Calculated properties

Sr₆RhGa₂ [P-62m, #189], (10-10)-oriented surface, 15.3 Å film; DFT-PBEsol; surface formation energy: 0.55 J/m2